Computed values

## Ni7CoSi2 (space group I4/mmm, no. 139)
DFT (PBEsol) results
remark: not the ground state; doubtful
DOS within ~0.2 eV of E_F: 0.861 states/eV per atom
spin polarisation near the Fermi level: -53.55 %

## Bi4Ag2Ba3 (space group C2/m, no. 12)
optB88-vdW results
DOS within ~0.2 eV of E_F: 0.297 states/eV per atom

## Mo2Co4AlTa (space group P-4m2, no. 115)
r2SCAN meta-GGA results
remark: doubtful: the average over energy may be far from the value at the Fermi level itself, and can even change the other way
DOS within ~0.2 eV of E_F: 0.365 states/eV per atom

## Ag7Al (space group Fm-3m)
SG4 results
DOS within ~0.2 eV of E_F: 0.208 states/eV per atom

## Al4CuCo3 (space group P4/mmm, no. 123)
LDA (VWN) results
DOS within ~0.2 eV of E_F: 0.391 states/eV per atom

## Bi2Au2Ba (space group P2_1/m, no. 11)
r²SCAN-L results
DOS within ~0.2 eV of E_F: 0.338 states/eV per atom

## RuAl2 (space group Fm-3m), on the lattice of PtAl2
SCAN results
DOS within ~0.2 eV of E_F: 0.400 states/eV per atom
mean Fermi speed: 7.842 10⁵ m/s

## PtCoFe (space group P6_3/mmc, no. 194), pressure: 6 GPa
r2SCAN meta-GGA results
DOS within ~0.2 eV of E_F: 0.276 states/eV per atom
spin polarisation near the Fermi level: -7.19 %
largest single-site spin moment (m_max): 3.058 Bohr magnetons

## V3Mo4 (space group I4/mmm), -0.75% biaxial strain in the (110) plane
DFT (PBEsol) results
DOS within ~0.2 eV of E_F: 0.603 states/eV per atom
energy relative to the unstrained structure: 1.871 meV/atom
average in-plane normal stress (+ tensile, − compressive): -2.751 GPa

## Y2BiO2 (space group I4/mmm), +2.4% uniaxial strain along [100]
OFR2 results
DOS within ~0.2 eV of E_F: 0.129 states/eV per atom

## NiCo4Pt (space group P3m1, no. 156)
r2SCAN meta-GGA results
DOS within ~0.2 eV of E_F: 0.775 states/eV per atom
spin polarisation near the Fermi level: -64.05 %
largest single-site spin moment (m_max): 2.055 Bohr magnetons

## SnTe3 (space group P4/nmm), started as P4/nmm
r²SCAN+rVV10 results
DOS within ~0.2 eV of E_F: 0.425 states/eV per atom

## GeWS2Se2 (space group C2/m, no. 12)
HSE06 hybrid DFT results
DOS within ~0.2 eV of E_F: 0.263 states/eV per atom

## IrBaGe (space group P4/nmm, no. 129)
SOGGA results
remark: doubtful: it relaxed to a cell whose proportions differ from the given one's by over 8%
DOS within ~0.2 eV of E_F: 0.719 states/eV per atom

## InTe-II, uniaxial [110] strain of +2%, laterally clamped
DFT (PBEsol) results
DOS within ~0.2 eV of E_F: 0.476 states/eV per atom
mean Fermi speed: 9.782 10⁵ m/s
energy relative to the unstrained structure: 2.502 meV/atom
stress along the uniaxial loading direction (positive for tension): 1.327 GPa

## PdV5 (space group P4/mmm, no. 123), under biaxial strain of +0.8% in the (001) plane
DFT (PBEsol) results
DOS within ~0.2 eV of E_F: 1.113 states/eV per atom
energy relative to the unstrained structure: 1.313 meV/atom
average in-plane normal stress (+ tensile, − compressive): 2.300 GPa

## Lu2SiSe (space group R-3m, no. 166)
r2SCAN meta-GGA results
DOS within ~0.2 eV of E_F: 0.162 states/eV per atom
mean Fermi speed: 5.691 10⁵ m/s
isotropic shear modulus μ (Hill approximation): 49.69 GPa
VRH Young's modulus: 121.1 GPa
C11: 129.1 GPa
C12: 38.81 GPa

## Ni2CoFe (space group I4/mmm, no. 139), under biaxial strain of +1.2% in the (001) plane
DFT (PBEsol) results
DOS within ~0.2 eV of E_F: 0.716 states/eV per atom
mean Fermi speed: 3.234 10⁵ m/s
spin polarisation near the Fermi level: -58.15 %
largest single-site spin moment (m_max): 2.724 Bohr magnetons
energy relative to the unstrained structure: 2.890 meV/atom
average in-plane normal stress (+ tensile, − compressive): 3.841 GPa

## Al2ScBP4 (space group Imm2, no. 44), fixed GaAl2BP4 cell
r2SCAN meta-GGA results
DOS within ~0.2 eV of E_F: 0.279 states/eV per atom

## CuV6TeSe (space group P-6, no. 174)
HSE06 hybrid DFT results
DOS within ~0.2 eV of E_F: 0.598 states/eV per atom

## HfCu2P2 (space group P-3m1, no. 164), -1.5% (0001) biaxial strain, out-of-plane dimension fixed
DFT (PBEsol) results
DOS within ~0.2 eV of E_F: 0.134 states/eV per atom
energy relative to the unstrained structure: 7.653 meV/atom
average in-plane normal stress (+ tensile, − compressive): -5.693 GPa

## Sn2Pd3Ag3 (space group R3m, no. 160), sheared by +2.25% between the [0001] and [1-100] axes
r2SCAN meta-GGA results
DOS within ~0.2 eV of E_F: 0.309 states/eV per atom
energy relative to the unstrained structure: 0.606 meV/atom
shearing stress: 0.486 GPa

## PtSc3 (space group Cmcm, no. 63)
rMS-RPBEl results
DOS within ~0.2 eV of E_F: 1.343 states/eV per atom

## AuCaAs (space group P-6m2, no. 187)
r2SCAN meta-GGA results
DOS within ~0.2 eV of E_F: 0.235 states/eV per atom
mean Fermi speed: 4.437 10⁵ m/s

## Nb2WS6 (space group P-6m2, no. 187), pressure: 1 GPa
rev-vdW-DF2 results
DOS within ~0.2 eV of E_F: 0.578 states/eV per atom

## Mn6PdFe2 (space group C2/m, no. 12), +1.6% (001) biaxial strain, out-of-plane dimension fixed
r2SCAN meta-GGA results
remark: not the ground state; doubtful
DOS within ~0.2 eV of E_F: 0.759 states/eV per atom
spin polarisation near the Fermi level: -9.10 %
largest single-site spin moment (m_max): 3.314 Bohr magnetons

## BiPd2Te (space group P-6m2, no. 187), ε_[1-100] = +1.2%, uniaxial
MS-PBEl results
DOS within ~0.2 eV of E_F: 0.511 states/eV per atom
mean Fermi speed: 6.038 10⁵ m/s

## Rb2Al2PbSn (space group P4mm), +2.25% shear strain between [110] and [001]
HSE06 hybrid DFT results
remark: doubtful
DOS within ~0.2 eV of E_F: 0.125 states/eV per atom

## TiAu3 (space group Pmmn)
vdW-DF-cx results
DOS within ~0.2 eV of E_F: 0.662 states/eV per atom

## Ni3Sn (space group P63/mmc)
MN15-L results
DOS within ~0.2 eV of E_F: 0.529 states/eV per atom

## Nb (space group Fd-3m, no. 227)
TM results
DOS within ~0.2 eV of E_F: 1.015 states/eV per atom

## AuCd-type PtMo, under biaxial strain of +3% in the (001) plane
DFT (PBEsol) results
DOS within ~0.2 eV of E_F: 0.848 states/eV per atom
mean Fermi speed: 3.315 10⁵ m/s
energy relative to the unstrained structure: 46.80 meV/atom
average in-plane normal stress (+ tensile, − compressive): 15.57 GPa